DFT results

When Ti8Co6PdPt (space group P2/m) is calculated with PBEsol (remark: doubtful), the calculated band gap Eg is 0.00 eV.